Simulation summary

| formula | system | functional | result |
|---|---|---|---|
| elemental rhodium (Rh) | (11-20) film, about 8 Å thick, with Pd for the outermost Rh | DFT (PBEsol) | near-Fermi-level density of states (DOS, window half-width ≈ 0.2 eV) 1.930 states/eV per atom |
| Mn2PdNi | (110) film, about 8 Å thick (on the ordered crystal's own axes) | DFT (PBE) | near-Fermi-level density of states (DOS, window half-width ≈ 0.2 eV) 0.555 states/eV per atom; spin polarization ratio near the Fermi energy -23.98 %; largest atomic spin magnetic moment 3.866 Bohr magnetons |